Crystal & Symmetry & System & Method & Remark & Result \\
\hline
zinc-blende Ge0.5Si0.5 & F-43m, cubic & Ca substituting for Ge (Ca_Ge), chemical potentials referenced to the elemental phases & rev-vdW-DF2 with HSE06 band edges & not converged with the cell's size; not checked against measurements & formation energy with the Fermi level at midgap 2.23 eV; preferred defect charge q with the electron chemical potential at mid-gap -1 e \\
cubic Y2O3 & Ia-3 & interstitial Ar, with the pure elements as reservoirs & HSE06 & a lower state may be missing; not checked against measurements & formation energy with the Fermi level at midgap 4.41 eV; preferred defect charge q with the electron chemical potential at mid-gap 0.00 e; formation energy (charge 0, Fermi level at VBM) 4.41 eV \\